Calculated properties

formula	space group	case	method	perpendicular relaxation of the outermost oxygen atoms away from the slab's central plane [Å]
ZnTa2O6	P42/mnm	(100) surface, ending in 3 O over ZnTa2	r²SCAN	0.07
pseudobrookite MgTi2O5(023) slab	-	terminated by O over O and O	r²SCAN	0.02